Calculated properties

When a substitutional Be atom (Be_Si) in diamond cubic elemental silicon (ground-state structure at each charge state q) is calculated with DFT (r2SCAN), the (-/2-) CTL above the VBM is 0.29 eV, the pressure coefficient of the energy separation from the VBM up to the (-1/-2) level is -4 meV/GPa and the shift per unit pressure of the (-1/-2) trap depth measured from the conduction band edge, EC − ET is -13 meV/GPa. When an O atom (bonded to 2 Ga and 1 Zn; 3.94 Å from the defect) at an O vacancy holding two H (charge +2; as one H on metal and a hydroxyl; the missing O was bonded to 3 In and 1 Zn; nearest metals In at 1.8 Å, Zn at 2.0 Å, In at 2.4 Å, In at 2.6 Å and Ga at 3.5 Å) in InGaZnO₄ in the amorphous state is calculated with DFT (r2SCAN) (remark: not checked against measurements; a learned potential made the glass; includes a lasting rearrangement of the glass; without the cell's charged background, about 0.2 eV higher per unit of positive charge; with the core hole its sign may differ), the initial-state O 1s core-level shift (CLS) from the mean O binding energy in the defect-free film is -0.10 eV and the initial-state contribution to the O 1s binding energy shift, referenced to the same atom with no defect present is -0.06 eV. When HBr adsorbed on Mo(110), with half a layer of O in threefold hollows (2×1) (coverage 0.89 per nm², reacted: split into Br (on Mo) and H (on Mo), 1 Br-H bond opened) is calculated with r2SCAN+rVV10, the shortest Br-Mo bond length between adsorbate and surface is 2.64 Å and the shortest H-Mo bond length between adsorbate and surface is 1.85 Å. When the Ru + Cd system (two neutral atoms in free space) (sign convention: + for a positive Cd end, state: lowest found) is calculated with scalar-relativistic r2SCAN, the dipole moment with the atoms 2.4 Å apart is 0.00 D and the dipole moment with the atoms 2.6 Å apart is 0.15 D. We ran rev-vdW-DF2 on r2SCAN+rVV10 geometries on Y adatom on a free-standing 1T-PtSe₂ monolayer containing a single top-layer Se vacancy (remark: the same calculation in r2SCAN+rVV10 missed its lab check) and found that its saddle-point energy for permeation relative to the free atom is -4.66 eV and its ETS for penetration vs. adatom on the pristine sheet is -0.38 eV. When monoclinic (P21/c) ZrO2 with La on 6.25% of the cation sites and Ta on 6.25% of the cation sites (stress-free, one quasi-random Zr28La2Ta2O64 cell) is calculated with DFT (LDA) (remark: not checked against measurements), the total energy relative to the ferroelectric orthorhombic phase (Pca21) is -20.6 meV per formula unit. We ran ωB97M-V/SMD//B3LYP-D4 on the first transition state in the aqueous cleavage of the Si-O bond of SiH2(OSiH3)-OSiH3 (a cluster model of hydrogen silsesquioxane) by HF (3 further explicit waters, etchant at 1 mol/L, associative path; at this point: Si-F forms and 2 H transfers) and found that its Wiberg bond index of the Si–O bond to the leaving group is 0.64, its IAO charge on the central Si atom is 1.36 e, its IAO charge q(O) of the leaving atom is -1.00 e and its Wiberg bond order (WBO) of the forming silicon–fluorine bond is 0.34. When HCOOH on fluorinated monoclinic HfO₂(001) with F_br at 7.6 nm⁻² (undissociated, 0.95 molecules/nm²) is calculated with HSE06-D3//r2SCAN+rVV10 (remark: not checked against measurements; one of several forms of this termination; the surface is metastable, as it has a lower form), the adsorption energy (negative if bound) is -1.49 eV. We ran HSE06 on r2SCAN geometries on 3C-SiC (space group F-43m) doped with 1.8×10²¹ cm⁻³ Ge occupying 3.7% of the C sites (periodic dopants in charge state q = 0, undoped lattice parameters from r2SCAN, w/o SOC) (remark: not checked against measurements) and found that its energy shift of the bottom of the conduction band on doping, with the cores of the host atoms lined up is -0.032 eV, its unfolded spectral weight of the conduction band minimum is 97 % and its germanium character of the conduction band edge is 3.4 %. We ran r2SCAN ΔSCF on r2SCAN+rVV10 geometries on an O atom (in C4H11HfO3; bonded to H and Hf; accepting an H bond from O) of the adsorbed product of the step O-Hf(OEt)3* + H2O → O-Hf(OH)(OEt)2* + EtOH (earlier: Hf(OEt)4 monomer binds at O-H and loses OEt as EtOH) on OH-terminated α-cristobalite SiO₂(101) bearing 4.9 single Si–OH groups per square nanometer (adsorbed at an areal density of 0.61/nm²) (remark: not checked against measurements; the product may have lower forms) and found that its O 1s core-level shift with respect to O bound to 2 H atoms in gaseous H₂O is -2.28 eV, its O 1s initial-state shift vs. O bound to 2 H in H₂O(g) is 0.25 eV and its O 1s final-state shift (screening part only) vs. O bonded to 2 H in H₂O(g) is -2.53 eV. When the gas-phase reaction BMe2(NiPr2) → BHMe2 + iPrN=CMe2 is calculated with r2SCAN-D4//PBE0-D3(BJ) (remark: not checked against measurements), the ΔH(298 K) of reaction is 182.2 kJ mol⁻¹. We ran r2SCAN+SOC on Ga₅Zr₃ in Cmcm, no. 63 (structure optimized with r2SCAN, axes chosen so that c > a > b) and found that its average carrier speed at the Fermi level is 4.60 ×10⁵ m/s. We ran r2SCAN+rVV10 on a free-standing (011) slab of polar orthorhombic (Pca21) ZrO₂ with 8 cation layers (polar c axis, F⁻ adsorption on the positive face and F-for-O substitution on the negative face, 1 of each per 38 Å² surface cell) (remark: not checked against measurements) and found that its (d_7,8 − d_bulk)/d_bulk for cation planes numbered from the +P face is -9.7 %. When a native Al interstitial (Alᵢ) in AlZr₃ in Pm3̄m, no. 221 (most favourable hollow-site position identified, excluding dumbbell configurations) is calculated with PBEsol + dilute-defect thermodynamics (remark: not checked against measurements), the apparent activation energy of defect formation at 300 °C in the perfectly stoichiometric compound is 4.03 eV, the apparent defect formation energy at 300 °C, 0.2 at.% excess Al is 3.37 eV and the apparent defect formation energy at 300 °C, 0.2 at.% excess Zr is 4.70 eV. We ran r2SCAN+rVV10//rev-vdW-DF2 on CH₂CCHCCH on the Al/Ni-terminated (110) surface of NiAl (remark: the same calculation in rev-vdW-DF2 missed its lab check on binding energies) and found that its free energy of adsorption with harmonic vibrational contributions at 200 °C and 10 Pa is -1.92 eV, its free energy of adsorption with harmonic vibrational contributions at 300 °C and 10 Pa is -1.60 eV and its free energy of adsorption with harmonic vibrational contributions at 400 °C and 10 Pa is -1.29 eV. We ran r2SCAN+rVV10//rev-vdW-DF2 on the dissociation step *CH₃C(CH)CH → *CH₃CCH + *CH on the (110) facet of IrAl terminated by both Al and Ir (remark: the same calculation in rev-vdW-DF2 missed its lab check) and found that its forward activation barrier from the adsorbed reactant is 1.20 eV. When H₂O₂ at the OH-terminated 4H-SiC(0001) surface, one OH per topmost Si (undissociated, 1.02 molecules/nm²) is calculated with ωB97M-V//r2SCAN+rVV10 (remark: not checked against measurements; an idealized termination), the adsorption energy (negative if bound) is -0.48 eV. When the reaction PdOBr(g) + e⁻ → PdO⁻(g) + Br(g) is calculated with ωB97M-V//ωB97X-D3(BJ) (remark: not checked against measurements), the thermodynamic threshold (T = 0 K) is 0.86 eV. We ran ωB97M-V/SMD//B3LYP-D4 on Ga–O bond cleavage in Ga(OH)F(H₂O)-OGa(OH)₂(H₂O) (a cluster model of Ga₂O₃) by HCl in aqueous solution (via initial addition of the incoming ligand to the metal, 1 M etchant as a preformed complex, 3 added explicit waters) (remark: this method missed its lab check; the change with temperature is unreliable; the metal has fewer neighbors than in many solids, so may react far more easily than its film; the metal may hold too few waters; ωB97M-V's barriers on metals are below measured ones; forms with a further bridge, which can be much lower, were left out) and found that its free energy of activation ΔG_act (80 °C, max. rise from reactants or any prior minimum) is 42.4 kJ mol⁻¹ and its log10 of the pseudo-first-order Eyring rate constant per bond in s⁻¹ at 80 °C and 1 mol/L preassociated etchant is 6.6. When SiH₃CH₃ on the Ru/Si-terminated CsCl-type RuSi(110) surface is calculated with detailed balance with unit sticking on optB88-vdW//rev-vdW-DF2 (remark: the same calculation in rev-vdW-DF2 missed its lab check on binding energies), the log₁₀ of the desorption rate coefficient in s⁻¹ at 200 °C is 1.2, the log₁₀ of the desorption rate coefficient in s⁻¹ at 300 °C is 3.8 and the log₁₀ of the desorption rate coefficient in s⁻¹ at 400 °C is 5.6. When SiMe2Cl2 adsorbed on bare Ir(111) (coverage 0.98 per nm², reacted: split into SiC2H6Cl (on Ir) and Cl (on Ir), 1 Si-Cl bond opened) is calculated with r2SCAN+rVV10 (remark: this method missed its lab check; other products may be lower), the reactive adsorption energy from the gas (negative if exothermic) is -1.90 eV. When the reaction O(surface) + 2 HF(g) → 2 F(surface) + H2O(g) on originally bare (010) face of alpha-MoO₃ with 7.0 oxygen atoms removed per square nanometer and 2 F put in place of each (in-plane supercell area: 1.29 nm2) is calculated with (RPA+rSE)@PBEsol//r2SCAN+rVV10 (remark: not checked against measurements; a rebuilt layer, which a real surface needn't reach; rSE may overbind here; the slab may be too thin), the mean ΔE_rxn from zero up to this coverage is -0.50 eV. We ran r2SCAN+rVV10//rev-vdW-DF2 on H loss from adsorbed NH₃ to give NH₂* and H* on Ru(0001) after preadsorption of 1.3 C5H5 per nm² (periodic surface cell of 1.59 square nanometres) (remark: the same calculation in rev-vdW-DF2 missed its lab check on clean surfaces' barriers; any barrier to entering the layer is left out) and found that its transition-state energy relative to the gas-phase reactant is 0.10 eV. When an Au atom occupying a Zn lattice site (Au_Zn) in zincite (zinc monoxide) (q = -1, Au displaced from the lattice site after relaxation) is calculated with PBEsol (partly with r2SCAN force constants) + T-matrix (remark: not checked against measurements; the defect's scattering is probably a little low; a weak resonance can come from the cell's size), the frequency of resonant phonon scattering is 1.5 THz.